When a HfB2 contact on Ge (111) is calculated with r2SCAN, the specific interface energy γ_i is 2.02 J/m². We ran r2SCAN with HSE06 band edges on the amorphous HfSiO4/crystalline TiAlN2 interface, with 2 O/nm² at the interface (remark: a learned potential made the glass; doubtful) and found that its p-type Schottky barrier height is 4.399 eV. We ran r2SCAN with HSE06 band edges on the amorphous HfSiO4/TaV interface (remark: a learned potential made the glass; doubtful) and found that its p-type Schottky barrier height is 4.564 eV. When an amorphous Y2O3 gate dielectric on Si3Ge is calculated with r2SCAN with hybrid band edges (remark: a learned potential made the glass; this method failed its lab check), the electron barrier height is 1.724 eV and the hole barrier height is 2.824 eV. We ran r2SCAN+rVV10 on ThSe2 (101) grown on InAs (110) and found that its work of separation W_sep is 0.59 J/m², its shortest distance across the interface is 2.79 angstrom and its interfacial dipole shift is 0.39 eV. When Pca21 CoAsS(010) on I4/mmm KrF2(101) is calculated with r2SCAN+rVV10, the work of separation W_sep is 1.73 J/m², the shortest distance across the interface is 1.79 angstrom and the interfacial dipole shift is -3.01 eV. When substitutional Al on the Si site at the C49-TiSi2(131)/Si(111) interface (1.3×10¹⁴ cm⁻²) is calculated with HSE06 (remark: an idealized interface; the same calculation in r2SCAN failed its lab check), the total energy with the impurity replacing Si in the interior of Si minus that with it at the main interface site is 1.45 eV, the ΔE (substituting for Si in Si atomic layer 3, relative to the main interface site) is 0.98 eV, the substitutional site energy on the Si site in the first atomic layer of C49-TiSi2, relative to the main interface site is 0.00 eV and the E_bulk − E_interface for a substitutional dopant on the Si site of C49-TiSi2, with E_interface taken at the main interface site is 0.18 eV. When FeB (210) grown on Fe (100) is calculated with r2SCAN+rVV10, the work of separation W_sep is 4.19 J/m², the shortest distance across the interface is 1.94 angstrom and the contact potential difference Φ(FeB) − Φ(Fe) is 1.29 eV. When NdSe (100) grown on Ag2BaS2 (10-11) is calculated with r2SCAN+rVV10 (remark: this method failed a lab check: work of separation), the work of separation W_sep is 0.88 J/m². When ZrSiO4 (101) with a Co (0001) overlayer is calculated with r2SCAN+rVV10 (remark: this method failed a lab check: a work of adhesion's change between two substrates), the work of separation W_sep is 1.34 J/m², the work of adhesion (limited to the metal's work of cohesion) is 1.34 J/m² and the Young's contact angle is 118 degrees. When Ge (110) deposited on AlGaAs2 (112) [zincblende (110)], lattice match 2 is calculated with HSE06 (remark: not checked against measurements), the E_v(Ge) - E_v(AlGaAs2) is 0.87 eV and the E_c(Ge) - E_c(AlGaAs2) is -0.18 eV. When a Zr2Pd contact on GaP (110) is calculated with r2SCAN, the specific interface energy γ_i is -1.18 J/m². We ran r2SCAN on the amorphous HfSiO4/CoZn interface (remark: a learned potential made the glass; this method failed a lab check: effective work function on HfO₂) and found that its effective work function is 4.162 eV. We ran r2SCAN on N substituting for Ge or Si at the Si0.75Ge0.25/Si(110) heterointerface (1.19×10¹⁴ cm⁻²) (remark: another sort of site lies lower; the alloy is an ordered stand-in) and found that its energy of an interstitial at the interface relative to the main interface site is -0.26 eV, its site energy when replacing silicon in the second atomic layer of Si0.75Ge0.25, with the main interface site taken as zero is 0.03 eV, its site energy when replacing germanium in the second atomic layer of Si0.75Ge0.25, with the main interface site taken as zero is 0.00 eV, its relative energy (Ge site in bulk-like Si0.75Ge0.25 vs. main interface site) is -0.04 eV, its relative energy (Si site in bulk-like Si0.75Ge0.25 vs. main interface site) is 0.12 eV and its E(interstitial in Si0.75Ge0.25 bulk) − E(main interface site) is -0.24 eV. When CuCl (100) deposited on cubic ZnS (100), lattice match 2 is calculated with r2SCAN+rVV10 with HSE06 band edges (remark: this method missed its lab check), the E_v(CuCl) - E_v(ZnS) is 0.88 eV and the E_c(CuCl) - E_c(ZnS) is -0.16 eV. When a Gd contact on SiGe (001) is calculated with r2SCAN, the specific interface energy γ_i is -2.63 J/m².